{"compound": "Ca5Ta4O15", "space_group": "P-3m1", "method": "HSE06", "electronic permittivity": 4.04, "refractive index": 2.01, "birefringence": 0.082, "reflectance below the gap": 0.113, "electronic polarisability [Å³ per formula unit]": 36.7}
{"compound": "Bi3InSn2Se8", "space_group": "C2/m", "method": "HSE06+SOC", "undoped Seebeck coefficient (third, 300 K) [μV/K]": 273, "undoped Seebeck coefficient (third, 600 K) [μV/K]": 240, "undoped Seebeck coefficient (third, 900 K) [μV/K]": 235}